{"formula": "dissociation of gaseous Hf(SH)2⁻ into Hf(SH) and SH⁻", "xc": "ωB97M-V//ωB97X-D3(BJ)", "remark": "not checked against measurements", "ΔE of dissociation at 0 K [eV]": 2.95}
{"formula": "the gas-phase dissociation GeO2⁻ → GeO + O⁻", "xc": "ωB97M-V//ωB97X-D3(BJ)", "remark": "not checked against measurements", "ΔE of dissociation at 0 K [eV]": 3.45}
{"formula": "the gas-phase dissociation Te(SiMe3)2⁻ → Te(SiMe3) + SiMe3⁻", "xc": "ωB97M-V//ωB97X-D3(BJ)", "remark": "not checked against measurements; the ion is at best metastable", "ΔE of dissociation at 0 K [eV]": 1.65}
{"formula": "the gas-phase dissociation AlCl(PH3)⁺ → AlCl⁺ + PH3", "xc": "ωB97M-V//ωB97X-D3(BJ)", "remark": "not checked against measurements", "ΔE of dissociation at 0 K [eV]": 1.64}